Simulation summary

formula & symmetry & system & theory & result \\
\hline
Ta & Im-3m, No. 229 & +1% biaxial strain in the (111) plane, other dimensions held & LAK & density of states within about 0.2 eV of the Fermi energy 1.302 states/eV per atom; mean magnitude of the group velocity on the Fermi surface 5.631 10⁵ m/s; E$_{strain}$ 5.225 meV atom⁻¹; mean in-plane stress σ$_{∥}$ (positive = tensile) 4.321 GPa \\
MnFeCoNi & R3m, No. 160 & - & optPBE-vdW & density of states within about 0.2 eV of the Fermi energy 1.433 states/eV per atom; mean magnitude of the group velocity on the Fermi surface 2.524 10⁵ m/s; spin polarization P close to the Fermi level -6.87 %; highest spin magnetic moment among all atomic sites 2.020 Bohr magnetons \\